First-principles data

When AlGe14Si (F-43m, cubic) is calculated with r2SCAN, the bulk modulus K is 70 GPa.
We ran r2SCAN+U on CuAl2O4 (Imma, orthorhombic) and found that its crystallographic density D_x is 4.59 g/cm3. Experiment gives CuAl2O4 (Fd-3m) a density of 4532 kg/m³ (293 K).
We ran r2SCAN on Sm(CN2)Cl (P21/m, monoclinic) and found that its formation enthalpy is -1.40 eV/atom.
We ran r2SCAN on SrCaYRuO6 (Pc, monoclinic) and found that its formation enthalpy is -2.72 eV/atom.
We ran r2SCAN on ThMo6Te8 (R-3, rhombohedral) and found that its net spin moment is 0.00 μB per atom.
When LaPdSb (P63/mmc, hexagonal) is calculated with r2SCAN+rVV10, the modulus of rigidity (G) is 36 GPa and the Young's modulus E is 95 GPa.
When the (001) surface of LiCa7Te8F48 (I4mm) is calculated with r2SCAN (remark: may be polar), the surface formation energy is 0.30 J/m2.
When Ba6Sr4V6O25 (P3, trigonal) (species: O2) is calculated with r2SCAN, the reaction energy for O2 evolution is 8.60 eV per molecule and the mass loss as O2 in the first decomposition step is 1.7 %.
When Nb4GaC3 (P63/mmc, hexagonal) is calculated with r2SCAN, the bulk modulus K is 231 GPa.
We ran r2SCAN on Ca3ZnSi2 (Pnma, orthorhombic) and found that its surface energy of the most stable facet and termination is 0.61 J/m2 and its top-view Si coverage of the most stable facet is 31 %.
We ran r2SCAN on the (011) surface of Sc2TeS2 (Immm, orthorhombic) and found that its surface formation energy is 0.38 J/m2.
We ran r2SCAN+rVV10 on the (110) surface of Ti2VW (Fm-3m, cubic) and found that its E_vac − E_F is 4.37 eV.